DFT results

[r²SCAN] orthorhombic Cd₂OS (#36) (remark: without LO-TO splitting): ω_max(Γ) = 466 cm-1
[r2SCAN+rVV10] monoclinic Ca₅MnSe₆ (#12) (remark: without LO-TO splitting): ω_max(Γ) = 257 cm-1
[r²SCAN] CaHfSiO5 (C2/c) (remark: has imaginary modes; without LO-TO splitting): ω_max(Γ) = 981 cm-1
[r²SCAN] SrCu4As2 (R-3m) (remark: has imaginary modes; without LO-TO splitting): ω_max(Γ) = 202 cm-1
[r2SCAN+rVV10] rhombohedral GeAs₂Te₄ (#166) (remark: has imaginary modes; without LO-TO splitting): ω_max(Γ) = 196 cm-1
[r²SCAN] cubic Nb₃Rh (#223) (remark: without LO-TO splitting): ω_max(Γ) = 299 cm-1
[r²SCAN] orthorhombic BaErCuS₃ (#63) (remark: without LO-TO splitting): ω_max(Γ) = 323 cm-1
[r²SCAN] monoclinic ordered AgGaTe₀.₅S₁.₅ (#5) (remark: without LO-TO splitting): ω_max(Γ) = 343 cm-1
[r2SCAN+rVV10] monoclinic Ca₅SnSe₆ (#12) (remark: without LO-TO splitting): ω_max(Γ) = 241 cm-1
[r2SCAN+U] orthorhombic Ag₂NiScF₇ (#44) (remark: without LO-TO splitting): ω_max(Γ) = 561 cm-1
[r²SCAN] tetragonal SrCu₂F₁₁ (#140) (remark: has imaginary modes; without LO-TO splitting): ω_max(Γ) = 686 cm-1
[r2SCAN+U] MgV4O10 (P-1) (remark: without LO-TO splitting): ω_max(Γ) = 916 cm-1